First-principles data

ScGaTi2NbSbO12 (Cmm2), no spin by r2SCAN → formation energy -2.80 eV per atom
ReB2S4 (P-1) by r2SCAN+rVV10 → formation energy -0.53 eV per atom
CdGaAsS (I2_12_12_1) by r2SCAN+rVV10 → formation energy -0.54 eV per atom
Rb2AgSbTe4 (I-42m) by HSE06 → formation energy -0.55 eV per atom